Computed values

gaseous SbH2(iPr) (name: dihydrido(isopropyl)antimony) was studied in G0W0@ωB97X-D3(BJ)//ωB97X-D3(BJ) (remark: not checked against measurements), where its electron binding energy of occupied level 8, numbered downward from the highest with degenerate levels taken together equals 15.6 eV, its electron binding energy of occupied level 9, numbered downward from the highest with degenerate levels taken together equals 17.8 eV, its electron binding energy of occupied level 10, numbered downward from the highest with degenerate levels taken together equals 19.5 eV, its electron binding energy of occupied level 11, numbered downward from the highest with degenerate levels taken together equals 22.4 eV and its electron binding energy of occupied level 12, numbered downward from the highest with degenerate levels taken together equals 24.9 eV.